Computed values

r2SCAN predicts that AuBi₂F₈ (C2/m, #12) has a density of states within about 0.4 eV of the Fermi level of 0.081 states/eV per atom.
PBEsol gives Ta₂V₂NbCr₇Mo₄ (I-42m, #121) a density of states within about 0.4 eV of the Fermi level of 0.682 states/eV per atom.
r²SCAN+D3(BJ)-ATM gives Hf₃NbO₈ (Cmmm, #65) (-1% strain applied along the [001] axis) (remark: doubtful: a missing or small moment may come from starting with too little spin, or none) a density of states within about 0.4 eV of the Fermi level of 0.410 states/eV per atom.
r2SCAN gives Ca₂NiO₃F (P4/nmm, #129) (in the unit cell of Sr₂NiO₃F) a density of states within about 0.4 eV of the Fermi level of 0.246 states/eV per atom, a spin polarisation near the Fermi level of 34.52 % and a largest spin moment on one atom of 0.885 μB.